gas-phase reaction Zr(N(CH3)2)4 + SiH(NH2)3 → ZrH(N(CH3)2)3 + Si(NH2)3(N(CH3)2), second reactant: a molecular model of a hydride on nitride; surface modeled: silicon nitride | PW6B95-D3(BJ)//ωB97X-D3(BJ) (remark: not checked against measurements) | reaction enthalpy at 298 K 24.5 kJ/mol
gas-phase reaction TiCl3(OMe) → TiHCl3 + HCHO | r2SCAN-D4//PBE0-D3(BJ) (remark: not checked against measurements) | reaction enthalpy at 298 K 291.8 kJ/mol
gas-phase reaction Y(nPr)3 → YH(nPr)2 + propene | PBE0-D3(BJ) (remark: not checked against measurements) | reaction enthalpy at 298 K 114.1 kJ/mol | reaction entropy at 298 K and 1 bar 176 J/(mol K)
the gas-phase reaction La(iPrCp)3 + NH3 → La(iPrCp)2(NH2) + iPrCpH | PBE0-D3(BJ) (remark: not checked against measurements) | reaction enthalpy at 298 K 128.5 kJ/mol | reaction entropy at 298 K and 1 bar 74 J/(mol K)
gas-phase reaction GaI3 + H2O → GaI2(OH) + HI | CCSD(T)//PBE0-D3(BJ) (remark: not checked against measurements) | reaction enthalpy at 298 K 67.7 kJ/mol
the gas-phase reaction Ru(cymene) + Si(OH)4 → RuH(OSi(OH)3)(cymene), second reactant: a molecular model of a silanol, in a model with no Si-H; surface modeled: silica; cymene: p-cymene | PBE0-D3(BJ)//ωB97X-D3(BJ) (ωB97X-V for some structures) (remark: not checked against measurements) | reaction enthalpy at 298 K -175.3 kJ/mol
gas-phase reaction Sc(Me-amd)Cp2 → Sc(Me-amd)Cp + Cp, Me-amd: N,N'-dimethylacetamidinate | r2SCAN-D4//PBE0-D3(BJ) (remark: not checked against measurements) | reaction enthalpy at 298 K 390.7 kJ/mol
the gas-phase reaction SiH2Br2 → SiBr2 + H2 | r2SCAN+rVV10//PBE0-D3(BJ) (remark: not checked against measurements) | reaction enthalpy at 298 K 148.1 kJ/mol
gas-phase reaction InCl2(OEt) → InCl2(OH) + C2H4 | ωB97M(2)//PBE0-D3(BJ) (remark: not checked against measurements) | reaction enthalpy at 298 K 55.4 kJ/mol
the gas-phase abstraction MoCl5 + SiCl3 → MoCl4 + SiCl4 | ωB97M-V//ωB97X-D3(BJ) (remark: this method missed its lab check on transition metals' reaction enthalpies) | reaction enthalpy at 298 K -305.4 kJ/mol | Gibbs energy of reaction at 100 °C and 1 bar -296.0 kJ/mol | Gibbs energy of reaction at 200 °C and 1 bar -293.2 kJ/mol | Gibbs energy of reaction at 300 °C and 1 bar -290.2 kJ/mol | Gibbs energy of reaction at 400 °C and 1 bar -287.2 kJ/mol
the gas-phase reaction Mo(PhEt)2 → Mo(cyclo[C(CH2)CHCHCHCHCH])(PhEt) + CH3, PhEt: ethylbenzene | r2SCAN+rVV10//PBE0-D3(BJ) (remark: not checked against measurements) | reaction enthalpy at 298 K 282.2 kJ/mol
gas-phase reaction SiF2(CH3)2 → SiF2(CH2)(CH3) + H | r2SCAN+rVV10//PBE0-D3(BJ) (remark: not checked against measurements) | reaction enthalpy at 298 K 409.9 kJ/mol